At the GGA-PBE level, FeIrLi₂O₄ in R-3m (at 1.5 gigapascals) (remark: doubtful: the run may have ended in a false, metastable or unconverged electronic or spin state) shows a near-Fermi-level density of states (DOS, window half-width ≈ 0.2 eV) of 0.966 states/eV per atom, a spin polarization near the Fermi level of 4.55 % and a largest atomic spin magnetic moment of 1.904 μB.